| compound | symmetry | system | theory | remark | result |
|---|---|---|---|---|---|
| reaction Cu(iPr-amd)* → Cu* + iPr-amd* on Al-terminated θ-CuAl2(001) precovered with 0.5 iPr-amd per nm² | - | 1.83 nm² cell, iPr-amd: N,N'-diisopropylacetamidinate | harmonic transition-state theory on rev-vdW-DF2 | this method missed its lab check on clean surfaces' barriers; the surface itself rearranges; the barrier may be far too high, as the top wasn't joined to the reactant; no saddle, as the path falls straight to the products; may be too fast, as any rise to the separated fragments isn't counted | log10 of the forward rate constant in s⁻¹ (200 °C) 7.7; log10 of the forward rate constant in s⁻¹ (300 °C) 8.4; log10 of the forward rate constant in s⁻¹ (400 °C) 9.0; log10 of the reaction probability per collision from the gas (300 °C, if the layer doesn't block it) 0.0 |
| chlorine-doped cubic SrTiO3 (space group Pm-3m), 1.23% O-site substitution, 6.2×10²⁰ cm⁻³ | - | periodic dopants in the neutral charge state, lattice vectors of the r2SCAN-relaxed undoped host, spin-orbit effects omitted | LAK on r2SCAN geometries | not checked against measurements; forms that distort the whole host were lower | shift of the valence band edge on doping (aligned at the host's cores) -0.035 eV; spectral weight kept by the valence band edge 97 %; share of the valence band edge on Cl 0.3 %; shift of the conduction band edge on doping (aligned at the host's cores) 0.029 eV; spectral weight kept by the conduction band edge 97 %; share of the conduction band edge on Cl 0.2 % |
| diffusion of the pair of substitutional Cu and a vacancy on Si sites along the coincidence interface of tetragonal MoSi2(110) with Ti-terminated TiN(111) | - | domain-matched at 4:9 surface unit cells, 0.1° twist, TiN carrying strains of 0.9% and 0.6% | RPBE | the same calculation in r2SCAN missed its lab check; an idealized interface | migration barrier (along [-111]) 1.66 eV; migration barrier (in the plane, perpendicular to [-111]) 1.66 eV; migration barrier in the easiest direction minus the bulk's 1.17 eV; migration barrier in the easiest direction minus the bulk's, plus the segregation energy 0.11 eV |
| additional Co atom in BPSG containing three B and two P atoms for every 14 Si atoms | - | averaged over cells with only the lowest-energy site of each counted | r2SCAN meta-GGA | not checked against measurements; the glass is a bond-switching model | transition level above valence band (+2/+1) 1.82 eV; transition level above valence band (+1/0) 3.42 eV; transition level above valence band (0/-1) 3.79 eV |
| W-terminated WC(0001) surface, free of adsorbates | - | etch step CH3Cl(g) → CH3 (on 3 W) + Cl (on 3 W) (CH3Cl breaking its C-Cl bond), 0.88 nm² surface cell | RPBE//r2SCAN+rVV10 | not checked against measurements | adsorption energy before reaction (negative if bound) -0.05 eV; reaction energy (from the separated reactants to the product) -2.57 eV; energy of the same dissociation (from the separated reactants to its lowest product found, which may be bonded otherwise than in the equation) -2.69 eV |
| gas-phase dissociative electron attachment e⁻ + Pt(OH)(hfac) → Pt(OH)⁻ + hfac | - | hfac: hexafluoroacetylacetonato | ωB97M-V//ωB97X-D3(BJ) | not checked against measurements | thermochemical threshold energy at 0 K 1.83 eV |
| outward diffusion of S at the Ti(0001) surface | - | 1.9 S atoms/nm², from its most stable site up to 2.15 Å deep to that on the surface | BEEF-vdW + harmonic transition-state theory on rescaled rev-vdW-DF2 geometries and vibrations | not checked against measurements; magnetic, but relaxed without spin; a whole plane shifted sideways, so it may depend on the slab's size; rough, as the saddle is mainly a motion of other atoms | log10 of the rate constant in s⁻¹ (200 °C) 11.1; log10 of the rate constant in s⁻¹ (300 °C) 11.5; log10 of the rate constant in s⁻¹ (400 °C) 11.7 |
| (2×1)-reconstructed Si(100) carrying one Cl on every dimer atom | - | etch step (*Si)2(*SiCl)SiCl + Cl(g) → (*Si)2SiCl2 + *SiCl• (Cl• breaking the Si-Si dimer bond; biaxially strained by -2%), 1.14 nm² surface cell | HSE06-D3(BJ)//r2SCAN+rVV10 | this method missed its lab check on barriers; a barrierless path may exist; semilocal DFT tends to lower or remove radicals' barriers; the saddle may be that of another motion; without the halogen atom's spin-orbit coupling | transition-state energy (relative to the separated reactants) -0.14 eV |
| the reaction Si2H6* → SiH3SiH2* + H* on Co/Si-terminated CoSi(100) precovered with 1.9 (EtCp) per nm² | - | 1.56 nm² cell | harmonic transition-state theory on rev-vdW-DF2 | this method missed its lab check on clean surfaces' barriers; it may split as it lands | log10 of the forward rate constant in s⁻¹ (200 °C) 11.0; log10 of the forward rate constant in s⁻¹ (300 °C) 11.4; log10 of the forward rate constant in s⁻¹ (400 °C) 11.7 |
| antipolar o-ZrO2 (Pbca) with 12.5% Y cation substitution compensated by 3.12% vacancies on the O sublattice | - | coherent with the (111) plane of the polar phase at 0% biaxial strain, in its own most stable orientation, one SQS supercell (Zr28Y4O62) | r2SCAN meta-GGA | not checked against measurements; a more distorted form of the stress-free polar phase is lower | energy relative to the polar Pca21 film -16.7 meV per formula unit |
| Co(0001) (clean) | - | band of the antisymmetric Mo-Cl stretch of Cl bonded to Co and Mo (one mode per cell) at the reacting site after the step MoOCl4 → MoOCl3* + Cl*, cell area 0.8 nm² | r2SCAN+rVV10 | not checked against measurements; the product may have lower forms | infrared intensity (per cell, field normal to the surface) 0.0 km/mol |
| α-cristobalite SiO2(101) at a hydroxyl coverage of 4.9 nm⁻² (one OH per silanol Si) | - | reaction O-La(C5H5)2* + H2O → O-La(C5H5)(OH)* + CpH (co-reactant's ligand exchange; following O-H* + LaCp3 → O-La(C5H5)2* + CpH; the grafted La is bonded to two O and two OH of the surface), 1.63 nm² supercell | transition-state theory on r2SCAN+rVV10 | this method missed its lab check on barriers; a lower path may exist | log10 of the rate constant of crossing the barrier in s⁻¹ (from the adsorbed state, 300 °C) 5.8; log10 of the rate constant of crossing the barrier in s⁻¹ (from the adsorbed state, 400 °C) 7.0 |
| amorphous oxide with a metal composition of In:Ga:Zn = 4:1:1 | - | In atom (neighbours O at 2.07, 2.13, 2.17, 2.18, 2.33 and 2.45 Å; nearest metal Ga at 3.00 Å; 3.94 Å from the defect) at interstitial H (charge +1; as a hydroxyl; nearest metals Ga at 2.3 Å, Ga at 2.6 Å, In at 2.7 Å, Zn at 3.2 Å and In at 3.2 Å) | r2SCAN meta-GGA | not checked against measurements; a learned potential made the glass; without the cell's charged background, about 0.2 eV higher per unit of positive charge; with the core hole its sign may differ | initial-state In 1s binding-energy shift (relative to its element's mean in the defect-free film) 0.29 eV; initial-state In 1s binding-energy shift (relative to the same atom without the defect) 0.23 eV |
| gaseous BCl2(iPr-amd) | - | name: dichloro(N,N'-diisopropylacetamidinato)borane | binary-encounter-Bethe (BEB) theory on Hartree-Fock orbitals with an ωB97M-V threshold | this method missed its lab check | peak total electron-impact ionization cross section 31.3 Å² |
| m-ZrO2 | - | vacancy–strontium complex (V_O–Sr_Zr), charge +1, spin 1/2, on the O site with 3 Zr at a mean 2.09 Å, about C1 symmetry, nucleus: Zr with 7 O at 2.03 to 2.26 Å, 2.17 Å from the atom with the most spin | r2SCAN on HSE06 geometries | this charge is never the stable one | quadrupole coupling eQVzz/h of ⁹¹Zr 14.5 MHz; net spin on the atom (in its Voronoi cell) -0.007 electrons |
| amorphous In-Ga-Zn oxide (In:Ga:Zn = 1:3:6) | - | 13 non-hydroxyl O atoms (those within 4 Å of the defect) at interstitial H (charge +1; as a hydroxyl; nearest metals Zn at 2.3 Å, Zn at 2.4 Å, Zn at 2.5 Å, Ga at 2.8 Å and Zn at 2.8 Å) | r2SCAN meta-GGA | not checked against measurements; a learned potential made the glass; without the cell's charged background, about 0.2 eV higher per unit of positive charge | mean initial-state O 1s binding-energy shift (relative to the same atoms without the defect) 0.16 eV |
| gaseous SbPhCl2 | - | name: dichloro(phenyl)antimony | CCSD(T)//ωB97X-D3(BJ) | not checked against measurements | vertical ionization energy 9.59 eV; adiabatic ionization energy 9.03 eV; vertical electron affinity 0.35 eV; adiabatic electron affinity 1.69 eV; anion vertical detachment energy 3.29 eV |
| 4H-SiC | P6_3mc, No. 186 | beryllium–aluminum complex (Be_Si–Al_Si), 4H polytype, charge -1, spin 1, on the hexagonal site of Si and the hexagonal site of Si, about C1 symmetry, nucleus: Si with 4 C at 1.84 to 1.90 Å, 1.87 Å from the atom with the most spin | HSE06 hybrid DFT | the ground state is unsure; the isotropic part lacks core polarization | isotropic ²⁹Si hyperfine coupling a 13.2 MHz; axial ²⁹Si hyperfine coupling b (A∥ = a + 2b) -0.51 MHz |
| an O vacancy with added S near the interface of amorphous HfO2 on amorphous In2O3 | - | 5.4 Å into the amorphous HfO2 from interface 1 | HSE06 hybrid DFT | one site in one model; the defect moves or rebonds away from this site; its depth differs with its charge | net spin moment (charge state +6) 0.00 μB; length of the S atom's shortest bond, to O (charge state +6) 1.494 Å; intrinsic atomic orbital (IAO) charge of the S atom (charge state +6) 1.75 e |
| c-In2O3 | - | vacancy–nitrogen complex (V_O–N_O), M_tot = 1 μ_B at q = +2, M_tot = 0 μ_B at q = +1, metastable state at q = +2 | DD-r2SCAN | one charge is never the lowest (negative U); such values missed their lab check | emission width at 0 K (electron capture at charge +2) 0.46 eV |
| a-HfO2 carrying 6.7 OH nm⁻², 5.0 nm⁻² of which were then replaced by F | - | recoil ejection of HfF from the surface, outward normal recoil direction for the entire HfF unit, held by 3 Hf-O and 2 Hf-F bonds to the surface, Hf 1.91 Å below the uppermost atom, 1.19 nm² slab at 0 K | r2SCAN molecular dynamics | not checked against measurements; a learned potential made the glass | outward kinetic energy left to the HfF2O(OH) once it has escaped (estimated after a recoil of 17.33 eV) 0.84 eV; outward kinetic energy left to the HfF2O(OH) once it has escaped (estimated after a recoil of 21.9 eV) 3.54 eV; outward kinetic energy left to the HfF2O(OH) once it has escaped (estimated after a recoil of 28.75 eV) 8.01 eV |
| amorphous Ga-Zn oxide (Ga:Zn = 2:1) | - | Ga atom (neighbours O at 1.80, 1.86 and 1.92 Å; H at 1.65 Å; nearest metal Zn at 3.06 Å; 1.65 Å from the defect) at an O vacancy holding one H (charge +1; as H on metal; the missing O was bonded to 2 Ga and 1 Zn; nearest metals Zn at 1.9 Å, Ga at 2.0 Å, Ga at 2.5 Å, Ga at 3.1 Å and Ga at 3.2 Å) | LAK on r2SCAN geometries | such values missed their lab check; a learned potential made the glass | quadrupole coupling C_Q of ⁷¹Ga -21.1 MHz; field-gradient asymmetry η 0.89 |
| GaP | F-43m | Si on P's site at the perfect screw dislocation, Burgers vector 1/2⟨110⟩, line along ⟨110⟩, core structure: glide set, reconstructed with a double period, one defect per 15.4 Å of line | HSE06 on r2SCAN geometries | the same calculation in r2SCAN missed its lab check in Si | binding energy to the dislocation (positive if they attract, Fermi level 0.4 eV above the valence band) 1.45 eV; binding energy to the dislocation (positive if they attract, Fermi level 1.74 eV above the valence band) 0.76 eV |
| ZnTe (space group F-43m) doped with P to 1.1×10²¹ cm⁻³ (6.25% substitution of Te) | - | neutral dopants in a periodic supercell, lattice constants fixed at the undoped r2SCAN+rVV10 values, without SOC | TASK on r2SCAN geometries | not checked against measurements | shift of the valence band edge on doping (aligned at the host's cores) 0.082 eV; spectral weight kept by the valence band edge 97 %; share of the valence band edge on P 5.3 %; shift of the conduction band edge on doping (aligned at the host's cores) 0.046 eV; spectral weight kept by the conduction band edge 99 %; share of the conduction band edge on P 3.6 % |
| Mn diffusion along the (11-22)[1-100] symmetric tilt grain boundary in hcp Ru | - | - | r2SCAN meta-GGA | this method missed its lab check | segregation energy from its most stable site in bulk Ru (negative if bound) -0.18 eV |
| interstitial H near the HfO2/InP(001) interface, the InP being In-terminated | - | 0.5 Å into the amorphous HfO2 from interface 2, the lower cation-terminated (001) face of InP against HfO2, bonded to 1 H at charge +1, bonded to 1 Hf + 1 In at charge -1 | HSE06 hybrid DFT | one site in one model; the defect moves or rebonds away from this site; a charge may be bound only by the small cell | net spin moment (charge state 0) 1 μB; length of the H atom's shortest bond, to H (charge state 0) 0.748 Å; intrinsic atomic orbital (IAO) charge of the H atom (charge state 0) 0.03 e; largest Hirshfeld spin of one atom, on In (charge state 0) 0.23 μB |
| amorphous oxide with a metal composition of In:Ga:Zn = 2:1:3 | - | O atom (bonded to 3 In and 1 Zn; 3.15 Å from the defect) at an O vacancy (charge 0; the missing O was bonded to 2 In and 1 Zn; nearest metals In at 2.0 Å, Zn at 2.3 Å, In at 2.6 Å, Zn at 2.6 Å and In at 3.0 Å) | r2SCAN meta-GGA | such values missed their lab check; a learned potential made the glass; it may ionize in a larger cell | quadrupole coupling C_Q of ¹⁷O 2.91 MHz; field-gradient asymmetry η 0.61 |
| ordered Hf0.5Zr0.5O2 | Pc, No. 7 | hydrogen–hydrogen complex (H_i–H_i), polar orthorhombic phase, Hf and Zr in alternate (001) planes, charge -2, C1 symmetry, atom: the defect's H with the shorter distance to its nearest Zr, with 2 Zr, 4 O, 1 Hf and 1 H as neighbours | r2SCAN meta-GGA | - | on-site force constant (stiffest axis, with all other atoms held) 10.2 eV/Å²; on-site force constant (middle axis, with all other atoms held) 5.80 eV/Å²; on-site force constant (softest axis, with all other atoms held) 3.08 eV/Å²; harmonic zero-point energy with H less that with D 69 meV |
| amorphous oxide with a metal composition of In:Ga:Zn = 1:2:1 | - | O atom (neighbours Ga at 1.94 Å (which has 4 O), Ga at 2.12 Å (5 O), In at 2.15 Å (6 O), In at 2.30 Å (4 O); 2.18 Å from the defect) at an O vacancy with one H 3.5 Å away (charge -1; as H on metal; the missing O was bonded to 1 In and 2 Ga; the metals nearest to the vacant site are In at 1.5 Å, Ga at 1.7 Å, In at 2.6 Å, Ga at 2.9 Å and Ga at 3.2 Å) | HSE06 on r2SCAN geometries | such values missed their lab check; a learned potential made the glass; metals trap two of the electrons, and in HSE06 such forms are almost never as stable as charge +1 | quadrupole coupling C_Q of ¹⁷O 1.23 MHz; field-gradient asymmetry η 0.61 |
| niobium (110) surface, bare before adsorption, with 3.3 × 10¹⁴ F atoms/cm² adsorbed | - | 0.92 nm² surface cell | r2SCAN+rVV10 | - | number of broken back bonds in the cell 0 |
| gaseous CoCl2(C2H4) | - | name: dichloro(ethylene)cobalt | binary-encounter-Bethe (BEB) theory on G0W0 levels//ωB97X-D3(BJ) | not checked against measurements | peak total electron-impact ionization cross section 14.9 Å²; electron energy at the peak of the ionization cross section 80 eV |
| bare Ni(111) | - | ordered monolayer of the phosphonic acid C11H26NO3P (R-PO(OH)2 → RPO3H* + ½ H2, R = 11-aminoundecyl) | r2SCAN+rVV10 on rev-vdW-DF2 geometries | not checked against measurements; a small difference, which magnifies errors | reaction energy per added molecule (on going from 3.21 to 3.85 per nm², negative if favourable) -2.5 eV; reaction energy per added molecule (on going from 3.85 to 4.81 per nm², negative if favourable) -3.0 eV |